* interstitial hydrogen near the interface between GeO$_2$ and Ge(111), 5.8 Å into the amorphous GeO2 from interface 1, bonded to 1 O at charge +1, bonded to 1 O at charge -1: hybrid DFT (HSE06) (remark: one site in one model; includes a wider rearrangement of the stack; the H stays a proton, with its electrons on the stack's own atoms; its depth differs with its charge; this method missed its lab check) Hubbard U of the defect level, U_eff, with q = 0 as the middle charge state -0.86 eV
* vacancy on the Ga site near the interface of Al$_2$SiO$_5$ and GaN (0001), 6.1 Å into the GaN from interface 1, the Ga face, (0001), of GaN against Al2SiO5, at a site bonded to 4 N: TASK (remark: one site in one model; the defect moves or rebonds away from this site; not converged with the cell's size; a broken-symmetry spin state; the same calculation in HSE06 missed its lab check) Hubbard U of the defect level, U_eff, with q = +2 as the middle charge state -0.52 eV
* a Ga vacancy near the interface of pseudomorphic Al0.25Ga0.75N on GaN(0001), 6.2 Å into the GaN from interface 1, the Ga face, (0001), of GaN against Al0.25Ga0.75N, at a site bonded to 4 N: TASK (remark: one site in one model; the same calculation in HSE06 missed its lab check) Hubbard U of the defect level, U_eff, with q = -1 as the middle charge state 0.42 eV, Hubbard U of the defect level, U_eff, with q = -2 as the middle charge state 0.43 eV
* interstitial C near the interface of nitrided SiO2 on the polar faces of 4H-SiC, 0.6 Å into the amorphous SiO2 from interface 2, the C face, (000-1), of 4H-SiC against nitrided SiO2, bonded to 1 C + 1 O at charge +2, bonded to 1 C + 1 O + 1 Si at charge -2: TASK (remark: one site in one model; includes a wider rearrangement of the stack; the defect moves or rebonds away from this site; the same calculation in HSE06 missed its lab check) Hubbard U of the defect level, U_eff, with q = 0 as the middle charge state 3.07 eV, Hubbard U of the defect level, U_eff, with q = -1 as the middle charge state 0.96 eV
* H interstitial near the interfaces of a HfO$_2$/SiO$_2$/Si(001) gate stack, 1.3 Å into the amorphous SiO2 from interface 1, the upper (001) face of Si against SiO2, bonded to 1 Si at charge +1, bonded to 1 Si at charge -1: DFT (r2SCAN) (remark: one site in one model; its rebonding leaves an atom further out short of a bond; not converged with the cell's size; the same calculation in HSE06 missed its lab check) Hubbard U of the defect level, U_eff, with q = 0 as the middle charge state -0.21 eV
* an O vacancy near the interface of amorphous La2O3 on amorphous SiO2, 4.9 Å into the amorphous La2O3 from interface 1, at a site bonded to 4 La: hybrid DFT (HSE06) (remark: one site in one model; includes a wider rearrangement of the stack; the carrier is trapped on other atoms nearby; not converged with the cell's size; this method missed its lab check) Hubbard U of the defect level, U_eff, with q = 0 as the middle charge state 0.38 eV, Hubbard U of the defect level, U_eff, with q = -1 as the middle charge state 0.19 eV
* interstitial H near the Si$_3$N$_4$/Al$_{0.25}$Ga$_{0.75}$N interfaces on both polar faces, 2.0 Å into the Al0.25Ga0.75N from interface 2, the N face, (000-1), of Al0.25Ga0.75N against Si3N4, bonded to 1 N at charge +1, bonded to 3 Al at charge -1: TASK (remark: one site in one model; the same calculation in HSE06 missed its lab check) Hubbard U of the defect level, U_eff, with q = 0 as the middle charge state -2.74 eV
* interfacial Si vacancy (V_Si) at SiO$_2$/Si(001), model 3, 2.1 Å into the Si from interface 1, at a site bonded to 4 Si: TASK (remark: one site in one model; the defect moves or rebonds away from this site; includes a wider rearrangement of the stack; its rebonding leaves an atom further out short of a bond; the same calculation in HSE06 missed its lab check) Hubbard U of the defect level, U_eff, with q = +1 as the middle charge state 0.74 eV, Hubbard U of the defect level, U_eff, with q = 0 as the middle charge state 0.14 eV, Hubbard U of the defect level, U_eff, with q = -1 as the middle charge state 0.71 eV
* nitrogen substituting for oxygen near the interface of amorphous SiO$_2$ on amorphous InGaZnO$_4$, 6.5 Å into the amorphous InGaZnO4 from interface 1, at a site bonded to 1 Ga + 1 In + 1 Zn: DFT (r2SCAN) (remark: one site in one model; includes a wider rearrangement of the stack; not converged with the cell's size; an unsure charge correction; its depth differs with its charge; the same calculation in HSE06 missed its lab check) Hubbard U of the defect level, U_eff, with q = +2 as the middle charge state 0.41 eV
* single Si vacancy in the near-interface region of HfO$_2$ on (001)-oriented Si, 1.7 Å into the Si from interface 1, the upper (001) face of Si against HfO2, at a site bonded to 4 Si: hybrid DFT (HSE06) (remark: one site in one model; the defect moves or rebonds away from this site; includes a wider rearrangement of the stack; the carrier is trapped on other atoms nearby; not converged with the cell's size; this method missed its lab check) Hubbard U of the defect level, U_eff, with q = -1 as the middle charge state -0.36 eV
* interstitial O$_2$ in low-density a-InGaZnO$_4$ (4.75 g/cm³), at a site beside a void where it rests at charge 0 as a triplet O2 molecule, with O bonded to Zn at 2.42 Å, and O bonded to no metal: hybrid DFT (HSE06) (remark: a learned potential made the glass; not checked against measurements, and a related check on crystals missed; one site in one model) effective U parameter (correlation energy) 0.16 eV
* O_i point defect near the interface of a-ZrO$_2$ on a-Al$_2$O$_3$, 0.9 Å into the amorphous Al2O3 from interface 1, bonded to 2 Al + 1 Zr at charge +2, bonded to 3 Al at charge -2: HISS (remark: one site in one model; the defect moves or rebonds away from this site; not converged with the cell's size; the same calculation in HSE06 missed its lab check) Hubbard U of the defect level, U_eff, with q = +1 as the middle charge state -0.43 eV